| compound | case | method | remark | result |
|---|---|---|---|---|
| amorphous Si3N4 with 4.3×10¹⁴ cm⁻² NH2 and 4.3×10¹⁴ cm⁻² NH | reaction N-H* + Hf(MeCp)2Me(OMe) → N-Hf(MeCp)2(OMe)* + CH4 (Hf(MeCp)2Me(OMe) = methoxo(methyl)bis(methylcyclopentadienyl)hafnium) at a full inhibitor layer of acetylacetone (enol) (bound by Hacac + NH2* → C5H7O2* + NH3; 3.4 per nm²), less one molecule per cell,, 1.16 nm² cell | optB88-vdW//r2SCAN+rVV10 | not checked against measurements; its edge-sharing tetrahedra may be unusually reactive; one patch of a glass that a learned potential made; the slab has a lower form | energy change of reaction from isolated reactants to adsorbed products -0.05 eV |
| antiparallel bilayer of CdI2-type PbCl2 on InSe sliding from AbbA BaC to AbbA CbA stacking | sites lettered from the bottom, anions in capitals, strained to a common lattice | optB86b-vdW | not checked against measurements; sensitive to the choice of valence shells | interlayer binding energy (in AbbA CbA stacking) 15.75 meV/Å²; sliding barrier (out of AbbA CbA stacking) 18.93 meV per unit cell; sliding barrier per area (out of AbbA CbA stacking) 1.309 meV/Å²; sliding barrier (out of AbbA BaC stacking) 18.34 meV per unit cell; peak interlayer shear stress (out of AbbA CbA stacking) 287 MPa |